Calculated properties

cubic Pd3ZnSe4 (P-43n, No. 218) was studied in HSE06, where its theoretical smallest direct gap equals 0.44 eV and its theoretical band gap with SOC equals 0.08 eV.
Within r2SCAN+rVV10, rhombohedral Sn2MgCaSb4 (R-3m, No. 166) is found to have a V/N of 28.6 Å3/atom.
Ta2W3Sb2 (I4/mmm) (spin-orbit: if heavy) was studied in the Boltzmann equation for a metal (r2SCAN, scaled by Ziman's formula, with PBEsol's spin-orbit correction), where its ρph(77 K) from Ziman's formula (r2SCAN, with any SOC correction) equals 9.70 μΩ-cm.
tetragonal scandium oxyiodide (ScOI) (I4/m, No. 87) was studied in HSE06, where its theoretical smallest direct gap equals 3.60 eV and its theoretical band gap with SOC equals 2.99 eV.
The (10-10) surface of Zn(OH)2·H2O (P31c) was studied in r²SCAN, where its VBM depth below vacuum equals 6.67 eV.
Within phonons at Γ and the response to a field (r2SCAN+rVV10), Ag2ZnSnTe4 (I-4) (temperature: 900, bands: hse06, carriers: holes, doping: 19) is found to have a low-frequency dielectric constant used as input to AMSET of 13.3 and an effective PO phonon energy ħω_PO of 20 meV.
Na2YScS4 (R-3m) was studied in HSE06, where its theoretical electronic band gap equals 2.97 eV.
cubic La4Ge3 (I-43d, No. 220) was studied in HSE06, where its V/N equals 29.7 Å3/atom.
CsY2Ag3Te5 (Cmcm) was studied in r²SCAN, where its theoretical electronic band gap equals 1.40 eV.
Within r2SCAN, for the best-conducting or the mean polarisation, CrB-type scandium monosilicide (remark: above a zero of ε1 at 1.55 eV that is too damped to count) is found to have a first plasmon energy Ep (best-conducting or mean polarisation) of 16.32 eV.
Within HSE06, BaSrO2 (R-3m) is found to have a theoretical smallest direct gap of 4.01 eV, a mass per unit volume of 5.59 g/cm³ and an energy above the lowest-energy combination of other phases of 23 meV atom⁻¹.
Within r²SCAN, CsCu3S3 (Pm-3n) is found to have a shear modulus G of 27 GPa and a Young's modulus E of 71 GPa.